With r2SCAN meta-GGA, we obtain for Au replacing Nb in ferroelectric LiNbO₃ (R3c, rhombohedral) a distance from the Au atom to its nearest neighbour, O (charge -2) of 1.99 Å, a displacement of the Au atom from the lattice site (charge -2) of 0.13 Å, a distance from the Au atom to its nearest neighbour, O (charge -3) of 2.10 Å, a displacement of the Au atom from the lattice site (charge -3) of 0.06 Å, a distance from the Au atom to its nearest neighbour, O (charge -4) of 2.01 Å and a displacement of the Au atom from the lattice site (charge -4) of 0.89 Å.
With r2SCAN meta-GGA, we obtain for Au replacing Zr in ordered PbZr₀.₅Ti₀.₅O₃ (R3m, rhombohedral) (remark: this charge state isn't settled) a distance from the Au atom to its nearest neighbour, O (charge +3) of 1.99 Å and a displacement of the Au atom from the lattice site (charge +3) of 0.24 Å.
Calculations on Au replacing Nb in zeta-Nb₂O₅ with r2SCAN meta-GGA yield a distance from the Au atom to its nearest neighbour, O (charge +4) of 1.91 Å, a displacement of the Au atom from the lattice site (charge +4) of 0.34 Å, a distance from the Au atom to its nearest neighbour, O (charge +3) of 1.96 Å, a displacement of the Au atom from the lattice site (charge +3) of 0.31 Å, a distance from the Au atom to its nearest neighbour, O (charge -2) of 1.96 Å and a displacement of the Au atom from the lattice site (charge -2) of 0.17 Å.
Calculations on Au on Mg's site in MgAl2O4 spinel (Fd-3m) with DD-RSH-CAM yield a distance from the Au atom to its nearest neighbour, O (charge +3) of 1.90 Å, a displacement of the Au atom from the lattice site (charge +3) of 0.63 Å, a distance from the Au atom to its nearest neighbour, O (charge +2) of 1.89 Å, a displacement of the Au atom from the lattice site (charge +2) of 0.61 Å, a distance from the Au atom to its nearest neighbour, O (charge +1) of 2.01 Å and a displacement of the Au atom from the lattice site (charge +1) of 0.16 Å.